Pt₃Ga₂Si₄ (Imm2, no. 44) by r²SCAN → bulk modulus B0 160 GPa
Cs₃Cu₂AlMo₄O₁₆ (I4̄2d, no. 122), (110) surface, on: cation by r²SCAN+U → adsorption energy E_ads of CO on a surface metal or metalloid cation -1.15 eV, adsorption energy E_ads of H₂O on a surface metal or metalloid cation -0.66 eV, ΔΔE_ads(CO − H₂O) at a metal/metalloid ion site -0.49 eV
Cs₂Ba₄Ag₂₀Au₃ (R3m, no. 160) by r²SCAN+rVV10 → formation enthalpy -0.14 eV per atom
Sc3Zr6Ga2Ge6Te (Pmmn) by r²SCAN → volume 19.7 Å^3/atom
Ti₉N₇ (C2/m, no. 12), (132) surface by r²SCAN → surface energy γ 1.69 J m⁻²
TiW (Pm3̄m, no. 221) by r²SCAN → volume 15.8 Å^3/atom
Ru₂PdPt (P2/m, no. 10), (001) surface by r²SCAN → E_vac − EF 5.09 eV
Cu₂SiTe₃ (Cmc2₁, no. 36), (110) surface by r²SCAN → surface energy γ 0.32 J m⁻²
AlZr6Nb6N15 (C2/m), (001) surface by r²SCAN → surface energy γ 0.99 J m⁻²
ordered Ge₀.₇Si₀.₃O₂ (Cmmm, no. 65) by r²SCAN → shear modulus μ 168 GPa, Young's modulus of elasticity 418 GPa
Nb₁₄O₁₇ (Cmmm, no. 65) by r²SCAN → volume 13.0 Å^3/atom
Pd₁₆B₃ (C2/c, no. 15) by r²SCAN → density ρ 10.91 g cm⁻³, signed distance to the hull of all other phases (positive above) 0 meV/atom, crystal binding energy relative to isolated atoms 4.65 eV per atom, DOS at the Fermi level 0.33 per eV per atom
YGa₈Al₇As₁₆ (I4̄2m, no. 121) by HSE → volume 23.6 Å^3/atom
K₂LiAg₃Sb₂S₈ (P4̄, no. 81) by r²SCAN → formation enthalpy -0.63 eV per atom
ordered Hg₀.₅Cd₀.₅ (P6₃/mmc, no. 194) by r²SCAN+rVV10 → volume 22.5 Å^3/atom
Mn5SiB2 (I4/mcm), (102) surface by r²SCAN → surface energy γ 2.27 J m⁻²
Mn₂FeRh₃PdIn (Pmn2₁, no. 31), (010) surface by r²SCAN → E_vac − EF 4.51 eV
Zr₆CO₂ (P3̄1m, no. 162) by r²SCAN → bulk modulus B0 166 GPa
W₄SiB₄ (Immm, no. 71) by r²SCAN → net spin moment 0.00 μ_B/atom
CsTi₄Ta₆In₄ (P4/mmm, no. 123) by GGA-PBEsol → density ρ 8.94 g cm⁻³, signed distance to the hull of all other phases (positive above) 107 meV/atom, DOS at the Fermi level 1.13 per eV per atom
Na₂SrV₄O₁₂ (P4/nbm, no. 125) by HSE → calculated band-gap energy 4.58 eV
GdAl₂₂O₃₄ (P1̄, no. 2) by r²SCAN → net spin moment 0.00 μ_B/atom
SrZn₁₂ (P6/mmm, no. 191) by r²SCAN → net spin moment 0.00 μ_B/atom
Pb₁₁In₆SnTe₁₂I₆ (Cm, no. 8) by r²SCAN+rVV10 → volume 34.5 Å^3/atom